mBEEF predicts that C-type lutetium pyrosilicate has a ΔHf of -3.52 eV atom⁻¹. DFT (LDA) gives ZnZrO3 (space group Pnma) (remark: doubtful: it includes the strain energy of another functional's geometry) a ΔHf of -2.87 eV atom⁻¹. DFT (PBEsol) gives Sr2CaS3 (strontium calcium sulfide) (space group #164) a ΔHf of -2.19 eV atom⁻¹. DFT (r2SCAN) gives Ag3Te2 (silver telluride) (space group #164) a ΔHf of -0.05 eV atom⁻¹. DFT (r2SCAN) gives ordered In0.5Ga0.25Al0.25Sb (space group #115) a ΔHf of -0.22 eV atom⁻¹. hybrid DFT (HSE06) gives ordered Cs0.5Rb2.5AuC4N4 (space group #1) a ΔHf of -0.17 eV atom⁻¹. DFT (r2SCAN) predicts that TaNi2As2 (space group P-3m1) has a ΔHf of -0.33 eV atom⁻¹. hybrid DFT (HSE06) predicts that W3PN2 (space group R32) (remark: doubtful: it includes the strain energy of another functional's geometry) has a ΔHf of 0.11 eV atom⁻¹. DFT (r2SCAN) gives Cu4SnTe4 (copper tin telluride) (space group #121) a ΔHf of 0.00 eV atom⁻¹. OFR2 predicts that SrHg2Si2 (space group I4/mmm) has a ΔHf of -0.08 eV atom⁻¹. DFT (r2SCAN) gives Sn2TeSe6 (space group #12) (remark: doubtful: it includes the strain energy of another functional's geometry) a ΔHf of -0.27 eV atom⁻¹. DFT (r2SCAN) predicts that Sc3SnO (scandium tin oxide) (space group #221) has a ΔHf of -1.64 eV atom⁻¹. revTPSS gives HfPtPdZn intermetallic (space group #119) (remark: doubtful: it includes the strain energy of another functional's geometry) a ΔHf of -0.82 eV atom⁻¹. hybrid DFT (HSE06) predicts that Ti4W3Al (space group Pmmm) has a ΔHf of -0.04 eV atom⁻¹. RPA@r²SCAN gives half-Heusler HfPtPb a ΔHf of -0.72 eV atom⁻¹. DFT (r2SCAN) predicts that Ti2WNi intermetallic (space group #123) has a ΔHf of -0.19 eV atom⁻¹.